Simulation summary

Q: What does r2SCAN meta-GGA give for Ni substituting for Al at the Σ9 (221)[1-10] symmetric tilt grain boundary in CsCl-type RuAl (substituting for Al 1.7 Å from the boundary plane, one solute atom per 0.80 nm²) (remark: not checked against measurements)?
A: The segregation energy relative to a substitutional site in bulk RuAl (negative = favorable segregation) is -0.20 eV.